Simulation summary

r²SCAN run on a-In-Zn-O (cation ratio In:Zn = 2:1), In atom (with a share of the trapped electrons; neighbours O at 2.12, 2.15, 2.18 and 2.22 Å; nearest metal In at 2.78 Å; 1.96 Å from the defect) at an O vacancy (charge 0; the missing O was bonded to 3 In; nearest metals In at 1.9 Å, In at 2.0 Å, In at 2.5 Å, Zn at 3.0 Å and Zn at 3.1 Å) (remark: not checked against measurements; a learned potential made the glass; with the core hole its sign may differ) finished: initial-state ΔBE(In 1s) vs. the In mean in the defect-free film = 0.05 eV, initial-state contribution to the In 1s binding energy shift, referenced to the same atom with no defect present = 0.41 eV
r²SCAN run on amorphous In-Ga oxide (In:Ga = 3:1), In atom (bonded to 5 O; to 6 O without the defect; 2.47 Å from the defect) at an O vacancy holding two H (charge +2; as one H on metal and a hydroxyl; the missing O was bonded to 4 In; nearest metals In at 2.2 Å, In at 2.2 Å, In at 2.2 Å, In at 2.7 Å and In at 3.8 Å) (remark: not checked against measurements; a learned potential made the glass; without the cell's charged background, about 0.2 eV higher per unit of positive charge; with the core hole its sign may differ) finished: initial-state ΔBE(In 1s) vs. the In mean in the defect-free film = 0.30 eV, initial-state contribution to the In 1s binding energy shift, referenced to the same atom with no defect present = 0.37 eV
r²SCAN run on amorphous 4:1:1 indium-gallium-zinc oxide, In atom (with a share of the trapped electrons; neighbours O at 2.09, 2.14, 2.15 and 2.20 Å; nearest metal In at 2.77 Å; 5.42 Å from the defect) at interstitial H (charge -1; as a hydroxyl; nearest metals Ga at 2.5 Å, Ga at 2.5 Å, In at 2.6 Å, In at 2.7 Å and In at 2.8 Å) (remark: not checked against measurements; a learned potential made the glass; the structure isn't a minimum in HSE06; metals trap two of the electrons, and in HSE06 such forms are almost never as stable as charge +1; without the cell's charged background, about 0.2 eV higher per unit of positive charge; with the core hole its sign may differ) finished: initial-state ΔBE(In 1s) vs. the In mean in the defect-free film = 0.22 eV, initial-state contribution to the In 1s binding energy shift, referenced to the same atom with no defect present = -0.12 eV
r²SCAN run on a-In-Zn-O (cation ratio In:Zn = 1:1), In atom (bonded to 6 O; 2.93 Å from the defect) at interstitial H (charge -1; as H on metal; nearest metals Zn at 1.6 Å, Zn at 1.6 Å, In at 2.9 Å, In at 2.9 Å and In at 3.2 Å) (remark: not checked against measurements; a learned potential made the glass; usually not the lowest form at this charge; includes a lasting rearrangement of the glass; without the cell's charged background, about 0.2 eV higher per unit of positive charge; with the core hole its sign may differ) finished: initial-state ΔBE(In 1s) vs. the In mean in the defect-free film = 0.06 eV, initial-state contribution to the In 1s binding energy shift, referenced to the same atom with no defect present = 0.08 eV
r²SCAN run on a-In-Zn-O (cation ratio In:Zn = 1:2), In atom (bonded to 5 O; 3.51 Å from the defect) at an O vacancy (charge 0; the missing O was bonded to 1 In and 3 Zn; nearest metals Zn at 1.7 Å, Zn at 1.8 Å, In at 2.2 Å, Zn at 2.7 Å and In at 3.0 Å) (remark: not checked against measurements; a learned potential made the glass; it may ionize in a larger cell; includes a lasting rearrangement of the glass; with the core hole its sign may differ) finished: initial-state ΔBE(In 1s) vs. the In mean in the defect-free film = 0.06 eV, initial-state contribution to the In 1s binding energy shift, referenced to the same atom with no defect present = 0.12 eV
r²SCAN run on amorphous In-Ga-Zn oxide (In:Ga:Zn = 1:3:6), In atom (bonded to 5 O; 2.79 Å from the defect) at interstitial H (charge -1; as H on metal; nearest metals Zn at 1.7 Å, Ga at 1.9 Å, Ga at 2.8 Å, In at 2.8 Å and Zn at 2.9 Å) (remark: not checked against measurements; a learned potential made the glass; usually not the lowest form at this charge; without the cell's charged background, about 0.2 eV higher per unit of positive charge; with the core hole its sign may differ) finished: initial-state ΔBE(In 1s) vs. the In mean in the defect-free film = -0.09 eV, initial-state contribution to the In 1s binding energy shift, referenced to the same atom with no defect present = 0.14 eV
r²SCAN run on amorphous In-Ga-Zn oxide (In:Ga:Zn = 3:2:1), In atom (bonded to 5 O; 2.70 Å from the defect) at interstitial H (charge -1; as H on metal; nearest metals Zn at 1.8 Å, In at 1.8 Å, In at 2.7 Å, Zn at 3.3 Å and Zn at 3.3 Å) (remark: not checked against measurements; a learned potential made the glass; usually not the lowest form at this charge; without the cell's charged background, about 0.2 eV higher per unit of positive charge; with the core hole its sign may differ) finished: initial-state ΔBE(In 1s) vs. the In mean in the defect-free film = -0.04 eV, initial-state contribution to the In 1s binding energy shift, referenced to the same atom with no defect present = -0.22 eV
r²SCAN run on amorphous In-Ga oxide (In:Ga = 1:1), In atom (bonded to 5 O; 3.75 Å from the defect) at an O vacancy with one H 3.0 Å away (charge +1; as H on metal; the missing O was bonded to 2 In and 2 Ga; the metals nearest to the vacant site are In at 2.2 Å, Ga at 2.4 Å, Ga at 2.4 Å, In at 2.8 Å and Ga at 3.4 Å) (remark: not checked against measurements; a learned potential made the glass; without the cell's charged background, about 0.2 eV higher per unit of positive charge; with the core hole its sign may differ) finished: initial-state ΔBE(In 1s) vs. the In mean in the defect-free film = -0.07 eV, initial-state contribution to the In 1s binding energy shift, referenced to the same atom with no defect present = -0.26 eV
r²SCAN run on amorphous In-Ga-Zn oxide (In:Ga:Zn = 2:3:1), In atom (with a share of the trapped electrons; neighbours O at 2.18, 2.18 and 2.45 Å; nearest metal Zn at 2.77 Å; 3.02 Å from the defect) at interstitial H (charge -1; as a hydroxyl; nearest metals Zn at 2.3 Å, Ga at 2.5 Å, In at 2.7 Å, In at 3.0 Å and Ga at 3.1 Å) (remark: not checked against measurements; a learned potential made the glass; it may ionize in a larger cell; metals trap two of the electrons, and in HSE06 such forms are almost never as stable as charge +1; includes a lasting rearrangement of the glass; without the cell's charged background, about 0.2 eV higher per unit of positive charge; with the core hole its sign may differ) finished: initial-state ΔBE(In 1s) vs. the In mean in the defect-free film = -0.12 eV, initial-state contribution to the In 1s binding energy shift, referenced to the same atom with no defect present = -0.47 eV
r²SCAN run on amorphous In-Ga oxide (In:Ga = 2:1), In atom (bonded to 6 O; to 5 O without the defect; 2.58 Å from the defect) at interstitial H (charge +1; as a hydroxyl; nearest metals In at 2.6 Å, In at 2.6 Å, In at 2.8 Å, Ga at 2.8 Å and Ga at 3.0 Å) (remark: not checked against measurements; a learned potential made the glass; without the cell's charged background, about 0.2 eV higher per unit of positive charge; with the core hole its sign may differ) finished: initial-state ΔBE(In 1s) vs. the In mean in the defect-free film = 0.71 eV, initial-state contribution to the In 1s binding energy shift, referenced to the same atom with no defect present = 0.21 eV
r²SCAN run on a-In-Zn-O (cation ratio In:Zn = 1:5), In atom (with a share of the trapped electrons; neighbours O at 2.15, 2.25 and 2.48 Å; nearest metal Zn at 2.71 Å; 2.31 Å from the defect) at an O vacancy holding one H (charge -1; as H on metal; the missing O was bonded to 2 In and 2 Zn; nearest metals Zn at 1.8 Å, Zn at 2.0 Å, In at 2.3 Å, In at 2.7 Å and Zn at 3.4 Å) (remark: not checked against measurements; a learned potential made the glass; it may ionize in a larger cell; metals trap two of the electrons, and in HSE06 such forms are almost never as stable as charge +1; without the cell's charged background, about 0.2 eV higher per unit of positive charge; with the core hole its sign may differ) finished: initial-state ΔBE(In 1s) vs. the In mean in the defect-free film = 0.10 eV, initial-state contribution to the In 1s binding energy shift, referenced to the same atom with no defect present = -0.28 eV
r²SCAN run on amorphous 1:1:4 indium-gallium-zinc oxide, In atom (bonded to 5 O; 3.99 Å from the defect) at an O vacancy holding two H (charge 0; as two H on metals; the missing O was bonded to 1 In, 1 Ga and 2 Zn; nearest metals Ga at 1.8 Å, Zn at 2.1 Å, In at 2.4 Å, Zn at 2.6 Å and Ga at 3.3 Å) (remark: not checked against measurements; a learned potential made the glass; with the core hole its sign may differ) finished: initial-state ΔBE(In 1s) vs. the In mean in the defect-free film = 0.08 eV, initial-state contribution to the In 1s binding energy shift, referenced to the same atom with no defect present = 0.04 eV
r²SCAN run on a-In-Ga-O (cation ratio In:Ga = 1:2), In atom (bonded to 6 O; 3.35 Å from the defect) at an O vacancy (charge 0; the missing O was bonded to 1 In and 2 Ga; nearest metals Ga at 1.5 Å, In at 1.5 Å, Ga at 2.5 Å, Ga at 3.3 Å and In at 3.4 Å) (remark: not checked against measurements; a learned potential made the glass; with the core hole its sign may differ) finished: initial-state ΔBE(In 1s) vs. the In mean in the defect-free film = -0.19 eV, initial-state contribution to the In 1s binding energy shift, referenced to the same atom with no defect present = -0.15 eV
r²SCAN run on amorphous 5:1:6 indium-gallium-zinc oxide, In atom (bonded to 5 O; 3.81 Å from the defect) at interstitial H (charge +1; as a hydroxyl; nearest metals Zn at 2.5 Å, Zn at 2.5 Å, Zn at 2.5 Å, Zn at 2.6 Å and Zn at 2.8 Å) (remark: not checked against measurements; a learned potential made the glass; includes a lasting rearrangement of the glass; without the cell's charged background, about 0.2 eV higher per unit of positive charge; with the core hole its sign may differ) finished: initial-state ΔBE(In 1s) vs. the In mean in the defect-free film = 0.10 eV, initial-state contribution to the In 1s binding energy shift, referenced to the same atom with no defect present = 0.05 eV
r²SCAN run on a-In-Zn-O (cation ratio In:Zn = 5:1), In atom (bonded to 6 O; 3.94 Å from the defect) at an O vacancy holding one H (charge -1; as H on metal; the missing O was bonded to 4 In; nearest metals In at 2.0 Å, In at 2.2 Å, In at 2.3 Å, In at 2.4 Å and Zn at 3.3 Å) (remark: not checked against measurements; a learned potential made the glass; it may ionize in a larger cell; metals trap two of the electrons, and in HSE06 such forms are almost never as stable as charge +1; without the cell's charged background, about 0.2 eV higher per unit of positive charge; with the core hole its sign may differ) finished: initial-state ΔBE(In 1s) vs. the In mean in the defect-free film = -0.41 eV, initial-state contribution to the In 1s binding energy shift, referenced to the same atom with no defect present = 0.09 eV
r²SCAN run on amorphous 2:1:1 indium-gallium-zinc oxide, In atom (bonded to 5 O and 1 H; to 6 O without the defect; 1.91 Å from the defect) at interstitial H (charge -1; as H on metal; nearest metals In at 1.8 Å, In at 1.9 Å, Zn at 2.7 Å, Zn at 3.0 Å and In at 3.2 Å) (remark: not checked against measurements; a learned potential made the glass; usually not the lowest form at this charge; without the cell's charged background, about 0.2 eV higher per unit of positive charge; with the core hole its sign may differ) finished: initial-state ΔBE(In 1s) vs. the In mean in the defect-free film = 0.04 eV, initial-state contribution to the In 1s binding energy shift, referenced to the same atom with no defect present = 0.42 eV